a learned potential, which relaxed it where DFT didn't run on LuVCo₂Sb₂ (I4̄2d) finished: MLIP-optimized volume = 17.86 A^3/atom, formation energy after relaxation with a machine-learned potential only = -0.536 eV per atom, energy above the hull after geometry optimization with a machine-learning force field alone = 18 meV atom⁻¹
the learned potential PET-OMATPES, at its own relaxed structure and not DFT's run on VSiP (P4/nmm) finished: MLIP-optimized volume = 13.26 A^3/atom, formation energy after relaxation with a machine-learned potential only = -0.502 eV per atom, energy above the hull after geometry optimization with a machine-learning force field alone = 85 meV atom⁻¹
a learned potential, which relaxed it where DFT didn't run on HfBTe₃ (R3̄) finished: MLIP-optimized volume = 26.57 A^3/atom, formation energy after relaxation with a machine-learned potential only = -0.491 eV per atom, energy above the hull after geometry optimization with a machine-learning force field alone = 152 meV atom⁻¹
the learned potential PET-OMat, at its own relaxed structure and not DFT's run on NdRu₃Zn₆ (P6/mmm) finished: MLIP-optimized volume = 16.10 A^3/atom, formation energy after relaxation with a machine-learned potential only = -0.042 eV per atom, energy above the hull after geometry optimization with a machine-learning force field alone = 166 meV atom⁻¹
a learned potential, which relaxed it where DFT didn't run on Er₆NiSi₂ (P6̄2m) finished: MLIP-optimized volume = 23.27 A^3/atom, formation energy after relaxation with a machine-learned potential only = -0.474 eV per atom, energy above the hull after geometry optimization with a machine-learning force field alone = 79 meV atom⁻¹
the learned potential PET-MAD, at its own relaxed structure and not DFT's run on NaRh2H6 (I4/mmm) finished: MLIP-optimized volume = 7.52 A^3/atom, formation energy after relaxation with a machine-learned potential only = -0.100 eV per atom, energy above the hull after geometry optimization with a machine-learning force field alone = 76 meV atom⁻¹
the learned potential PET-MAD, at its own relaxed structure and not DFT's run on AcRh₃InS₂ (R3̄m) finished: MLIP-optimized volume = 20.58 A^3/atom, formation energy after relaxation with a machine-learned potential only = -1.014 eV per atom, energy above the hull after geometry optimization with a machine-learning force field alone = 112 meV atom⁻¹
a learned potential, which relaxed it where DFT didn't run on Tl2MnSe4 (I-42d) finished: MLIP-optimized volume = 29.48 A^3/atom, formation energy after relaxation with a machine-learned potential only = -0.358 eV per atom, energy above the hull after geometry optimization with a machine-learning force field alone = 122 meV atom⁻¹
the learned potential PET-MAD, at its own relaxed structure and not DFT's run on CdSn₂Cl₆ (Amm2) finished: MLIP-optimized volume = 26.29 A^3/atom, formation energy after relaxation with a machine-learned potential only = -1.172 eV per atom, energy above the hull after geometry optimization with a machine-learning force field alone = 53 meV atom⁻¹
a learned potential, which relaxed it where DFT didn't run on sodium metaborate dihydrate (Pba2) finished: MLIP-optimized volume = 8.11 A^3/atom, formation energy after relaxation with a machine-learned potential only = -1.698 eV per atom, energy above the hull after geometry optimization with a machine-learning force field alone = 21 meV atom⁻¹
a learned potential, which relaxed it where DFT didn't run on Cr3GeC (R-3c) finished: MLIP-optimized volume = 11.57 A^3/atom, formation energy after relaxation with a machine-learned potential only = 0.028 eV per atom, energy above the hull after geometry optimization with a machine-learning force field alone = 127 meV atom⁻¹
the learned potential PET-MAD, at its own relaxed structure and not DFT's run on HfTaTc₄ (P6₃mc) finished: MLIP-optimized volume = 16.19 A^3/atom, formation energy after relaxation with a machine-learned potential only = -0.278 eV per atom, energy above the hull after geometry optimization with a machine-learning force field alone = 144 meV atom⁻¹
a learned potential, which relaxed it where DFT didn't run on ZrRh₆SbAs₃ (P6̄m2) finished: MLIP-optimized volume = 15.64 A^3/atom, formation energy after relaxation with a machine-learned potential only = -0.641 eV per atom, energy above the hull after geometry optimization with a machine-learning force field alone = 57 meV atom⁻¹
the learned potential PET-MAD, at its own relaxed structure and not DFT's run on PdZr₃S₄Cl₂ (P2₁/m) finished: MLIP-optimized volume = 22.35 A^3/atom, formation energy after relaxation with a machine-learned potential only = -1.671 eV per atom, energy above the hull after geometry optimization with a machine-learning force field alone = 93 meV atom⁻¹
the learned potential PET-MAD, at its own relaxed structure and not DFT's run on KCu₂As (R3̄m) finished: MLIP-optimized volume = 22.15 A^3/atom, formation energy after relaxation with a machine-learned potential only = -0.235 eV per atom, energy above the hull after geometry optimization with a machine-learning force field alone = 66 meV atom⁻¹
the learned potential PET-MAD, at its own relaxed structure and not DFT's run on YBi₃O₄S₂ (Cm) finished: MLIP-optimized volume = 17.45 A^3/atom, formation energy after relaxation with a machine-learned potential only = -1.641 eV per atom, energy above the hull after geometry optimization with a machine-learning force field alone = 42 meV atom⁻¹
a learned potential, which relaxed it where DFT didn't run on KNaBeO2 (Pbcm) finished: MLIP-optimized volume = 11.92 A^3/atom, formation energy after relaxation with a machine-learned potential only = -2.086 eV per atom, energy above the hull after geometry optimization with a machine-learning force field alone = 66 meV atom⁻¹
a learned potential, which relaxed it where DFT didn't run on Be₅Si₂B₄ (P4̄2m) finished: MLIP-optimized volume = 9.16 A^3/atom, formation energy after relaxation with a machine-learned potential only = 0.094 eV per atom, energy above the hull after geometry optimization with a machine-learning force field alone = 158 meV atom⁻¹
a learned potential, which relaxed it where DFT didn't run on zirconium dichloride (P2/m) finished: MLIP-optimized volume = 24.18 A^3/atom, formation energy after relaxation with a machine-learned potential only = -1.814 eV per atom, energy above the hull after geometry optimization with a machine-learning force field alone = 114 meV atom⁻¹
a learned potential, which relaxed it where DFT didn't run on Zr₄Si₃Sb₄ (P4̄2m) finished: MLIP-optimized volume = 21.82 A^3/atom, formation energy after relaxation with a machine-learned potential only = -0.459 eV per atom, energy above the hull after geometry optimization with a machine-learning force field alone = 263 meV atom⁻¹
a learned potential, which relaxed it where DFT didn't run on Cr₂TeSeBr (Pnma) finished: MLIP-optimized volume = 23.31 A^3/atom, formation energy after relaxation with a machine-learned potential only = -0.583 eV per atom, energy above the hull after geometry optimization with a machine-learning force field alone = 66 meV atom⁻¹
a learned potential, which relaxed it where DFT didn't run on Rb₂OsNbO₆ (P6₃mc) finished: MLIP-optimized volume = 14.28 A^3/atom, formation energy after relaxation with a machine-learned potential only = -1.978 eV per atom, energy above the hull after geometry optimization with a machine-learning force field alone = 39 meV atom⁻¹
a learned potential, which relaxed it where DFT didn't run on Te₂S₃Cl₂ (C2) finished: MLIP-optimized volume = 28.17 A^3/atom, formation energy after relaxation with a machine-learned potential only = -0.164 eV per atom, energy above the hull after geometry optimization with a machine-learning force field alone = 87 meV atom⁻¹
a learned potential, which relaxed it where DFT didn't run on LiTbMgCd4 (I-4m2) finished: MLIP-optimized volume = 21.13 A^3/atom, formation energy after relaxation with a machine-learned potential only = -0.233 eV per atom, energy above the hull after geometry optimization with a machine-learning force field alone = 19 meV atom⁻¹
a learned potential, which relaxed it where DFT didn't run on KNaO (P1̄) finished: MLIP-optimized volume = 18.28 A^3/atom, formation energy after relaxation with a machine-learned potential only = -1.269 eV per atom, energy above the hull after geometry optimization with a machine-learning force field alone = 42 meV atom⁻¹
the learned potential PET-MAD, at its own relaxed structure and not DFT's run on CaSn₂Cl₆ (Amm2) finished: MLIP-optimized volume = 25.59 A^3/atom, formation energy after relaxation with a machine-learned potential only = -1.657 eV per atom, energy above the hull after geometry optimization with a machine-learning force field alone = 22 meV atom⁻¹
a learned potential, which relaxed it where DFT didn't run on TlBaFe₃O₆ (R3) finished: MLIP-optimized volume = 16.08 A^3/atom, formation energy after relaxation with a machine-learned potential only = -1.698 eV per atom, energy above the hull after geometry optimization with a machine-learning force field alone = 182 meV atom⁻¹
a learned potential, which relaxed it where DFT didn't run on Cs₂NiO₄ (P3̄m1) finished: MLIP-optimized volume = 21.05 A^3/atom, formation energy after relaxation with a machine-learned potential only = -0.880 eV per atom, energy above the hull after geometry optimization with a machine-learning force field alone = 296 meV atom⁻¹
the learned potential PET-OMATPES, at its own relaxed structure and not DFT's run on GdPt₂Cd₄ (I4/mmm) finished: MLIP-optimized volume = 19.96 A^3/atom, formation energy after relaxation with a machine-learned potential only = -0.351 eV per atom, energy above the hull after geometry optimization with a machine-learning force field alone = 214 meV atom⁻¹
a learned potential, which relaxed it where DFT didn't run on La₂IrO₆ (P2/c) finished: MLIP-optimized volume = 14.56 A^3/atom, formation energy after relaxation with a machine-learned potential only = -2.387 eV per atom, energy above the hull after geometry optimization with a machine-learning force field alone = 78 meV atom⁻¹
the learned potential PET-MAD, at its own relaxed structure and not DFT's run on K₄CO₅ (P1̄) finished: MLIP-optimized volume = 18.37 A^3/atom, formation energy after relaxation with a machine-learned potential only = -1.603 eV per atom, energy above the hull after geometry optimization with a machine-learning force field alone = 29 meV atom⁻¹